Computed values

Formula; Symmetry; Theory; Energy separation ΔE to the next valence band [eV]
Ta2UO8; C2/m, no. 12; r2SCAN meta-GGA; 0.05
Mo4TbNa5O16; I41/a, no. 88; r2SCAN meta-GGA; 0.00
RbCsSiO3; C2/m, no. 12; r2SCAN meta-GGA; 0.09
C16H8F4I2N2O2; P-1, no. 2; r2SCAN+rVV10; 0.55
BiNa2Rb4P; P-6m2, no. 187; r2SCAN+rVV10; 0.00
LaCuS2; P21/c; r2SCAN meta-GGA; 0.09
InBa3Se4Cl; I4/mcm, no. 140; r2SCAN+rVV10; 0.00
Sr2RaSb2; P-3m1, no. 164; r2SCAN+rVV10; 0.10
Na2GaF5; Cmcm; r2SCAN meta-GGA; 0.00
BaCu2SiS4; I222; r2SCAN meta-GGA; 1.19
CrThO10I2; P212121, no. 19; r2SCAN meta-GGA; 0.00
CaGeTe2; R-3m; r2SCAN+rVV10; 0.44